Simulation summary

Calculations on the product complex of the gas-phase ligand exchange RuF5 + Al(CH3)2Cl → RuClF4 + Al(CH3)2F (quartet) with ωB97X-D3(BJ) yield a Ru-F bond length (bond that breaks during the reaction) of 2.34 Å, a MBO of the Ru–F bond that breaks in the reaction of 0.17, an Al-Cl bond length (bond that breaks during the reaction) of 4.71 Å, a MBO of the Al–Cl bond that breaks in the reaction of 0.00, a Ru-Cl internuclear distance for the bond formed in going from reactants to products of 2.19 Å and a Mayer bond order (MBO) of the Ru–Cl bond created during the reaction of 1.10.